First-principles data

Compound	Symmetry	System	Theory	Theoretical energy gap [eV]
FeCo4Pt8	C2/m	at 8 GPa	PBEsol+DMFT	0.00
Ta3B4	Immm	-	BEEF-vdW	0.00
Mg4Sc6HfZr	I4/mmm	+2% biaxial strain in the (001) plane, other dimensions held	HSE	0.00
monoclinic ZrTaW2C4	#12	at 4.5 GPa	AM05	0.00